DFT results

r2SCAN+rVV10 and r2SCAN predicts that Cd2TeS (I-42d) has a polaron-renormalised hole mass of 0.58 m₀.
r2SCAN predicts that the 197Au Mössbauer spectrum of orthorhombic La3CuAu2 (No. 65) has a Mössbauer quadrupole splitting of gold of 0.27 mm/s, an electric field gradient V_zz at Au of 2.46 ×10²¹ V/m² and a η of the EFG at Au of 0.33.